DFT results

With PBEsol+DMFT, we obtain for Ir substituting for Ni in a sheet of NiS2 (1 in 8) a largest lasting magnetic moment of any d shell in the paramagnetic regime of 0.077 Bohr magnetons and a maximum equal-time d-shell moment of 0.971 Bohr magnetons.
With PBEsol+DMFT, we obtain for pentavanadium trisilicide (V$_{5}$Si$_{3}$) [P6$_{3}$/mcm] a largest lasting magnetic moment of any d shell in the paramagnetic regime of 0.460 Bohr magnetons and a maximum equal-time d-shell moment of 1.950 Bohr magnetons.
Calculations on a $\mathrm{F_{N}}$ center (site 4 of 4) in Mo$_{7}$CrN$_{8}$ [P3m1] (4.17% F doping) with PBEsol+DMFT yield a largest lasting magnetic moment of any d shell in the paramagnetic regime of 0.534 Bohr magnetons and a maximum equal-time d-shell moment of 1.942 Bohr magnetons.
With PBEsol+DMFT, we obtain for HfRhCoGa [F-43m] a largest lasting magnetic moment of any d shell in the paramagnetic regime of 0.549 Bohr magnetons, a maximum equal-time d-shell moment of 1.474 Bohr magnetons and a quasiparticle mass renormalisation of 1.726.
With PBEsol+DMFT, we obtain for a (110) film of Fe2PtAu (about 8 Å thick) a largest lasting magnetic moment of any d shell in the paramagnetic regime of 2.870 Bohr magnetons and a maximum equal-time d-shell moment of 2.978 Bohr magnetons.
Calculations on the (11-20) surface of VO [R-3m] (5.3 Å film) with PBEsol+DMFT yield a largest lasting magnetic moment of any d shell in the paramagnetic regime of 1.525 Bohr magnetons, a maximum equal-time d-shell moment of 2.252 Bohr magnetons and a quasiparticle mass renormalisation of 3.253.
Calculations on a neutral Zr vacancy in ZrMnRh2 [P4/mmm] (32-atom cell) with PBEsol+DMFT (remark: not the ground state) yield a largest lasting magnetic moment of any d shell in the paramagnetic regime of 4.016 Bohr magnetons and a maximum equal-time d-shell moment of 4.111 Bohr magnetons.
Calculations on a (11-20)-oriented surface of chromium diboride (CrB$_{2}$) [R-3m] (t$_{film}$ = 5.8 Å) with PBEsol+DMFT yield a largest lasting magnetic moment of any d shell in the paramagnetic regime of 0.729 Bohr magnetons, a maximum equal-time d-shell moment of 2.037 Bohr magnetons and a quasiparticle mass renormalisation of 1.554.